Simulation summary

SrAg₂S₂ in P3̄m1, trigonal / r2SCAN meta-GGA / Debye temperature from elastic wave velocities: 256.1 K
WNbFe in Imma, orthorhombic / HSE06 hybrid DFT (remark: doubtful; without LO-TO splitting) / maximum zone-center phonon frequency (no LO-TO splitting): 399 1/cm
GaAsSiO in P4/nmm, tetragonal / GGA-PBEsol (remark: without LO-TO splitting) / maximum zone-center phonon frequency (no LO-TO splitting): 633 1/cm
HfNiSn (hafnium nickel tin) in P6₃/mmc, hexagonal / GGA-PBEsol / formation energy from the elements: -0.5 eV atom⁻¹
ScTa₂Zn₆ in P6/mmm, hexagonal / r2SCAN meta-GGA / volume per atom: 16 A^3/atom
CaGa3Al4 in P4/mmm / r2SCAN meta-GGA / bulk resistivity at room temperature: 19 μΩ-cm
SiC₃ in P31m, trigonal / HSEsol / computed E_gap: 2.6 eV
Hf₃Ru₆InGa₂ in Immm, orthorhombic / r2SCAN meta-GGA / density ρ: 12.37 g cm⁻³ / avg. NN distance rNN: 2.691 Å / a: 4.452 Å / b: 6.304 Å / c: 13.36 Å / mean interatomic distance between indium and its 8 nearest neighbouring atoms: 2.772 Å
PtSe in R3m, rhombohedral, +3% biaxial strain in the (0001) plane, other dimensions held / PET-OMAD-S (machine-learned potential) / lowest q = 0 optical phonon frequency ν_opt (minus sign if imaginary): 68.14 1/cm
D022 VPt₃, +0.75% uniaxial strain along [110] / PET-OMat-S (machine-learned potential) / lowest q = 0 optical phonon frequency ν_opt (minus sign if imaginary): 101.9 1/cm
CaLa in P4/nmm, tetragonal / DFT-LDA / computed E_gap: 0.0 eV
Pd₂Pt₃Ag₄ in Fmm2, orthorhombic / HSE06 hybrid DFT / computed E_gap: 0.0 eV
FeIr₇ in Fm3̄m, cubic, at 20 GPa / r2SCAN meta-GGA (remark: not the ground state) / lowest q = 0 optical phonon frequency ν_opt (minus sign if imaginary): 97.54 1/cm
PbCu₂O₃ in Cmmm, orthorhombic / GGA-PBEsol / Debye temperature from elastic wave velocities: 310.1 K
ZrZnIn in P6₃/mmc, hexagonal / GGA-PBEsol / electronic density of states near the Fermi level (within about 0.4 eV): 0.384 states/eV per atom / maximum phonon frequency at Γ (simulation cell): 228.5 1/cm
LaScIn₂O₆ in R3̄, rhombohedral, -1.6% uniaxial strain along [11-20] / r2SCAN meta-GGA / E(ε) − E(0): 2.212 meV per atom / axial stress under uniaxial loading (tensile positive): -2.902 GPa